formula  space group  theory  highest polar longitudinal frequency [cm-1]
tetragonal Ba1 F1 Mn1 P1  P4/nmm  r²SCAN and HSE06  365
trigonal Ga2 Mg2 S3 Te2  P-3m1  r²SCAN and r²SCAN+rVV10  445
trigonal BSe (boron monoselenide)  P-3m1  r²SCAN and r²SCAN+rVV10  606
triclinic Au1 F12 Sb2  P-1  r²SCAN+rVV10 and HSE06  720
kurgantaite SrCaB5O9Cl·H2O  -  r²SCAN  3504
rhombohedral Al1 P1 Se1 Zn1  R3m  r²SCAN  473
triclinic Al2 Mn1 S3 Se1  P1  r²SCAN and HSE06  493
tetragonal Cr1 Mo1 O6 Ti1  P42nm  r²SCAN+U and HSE06  809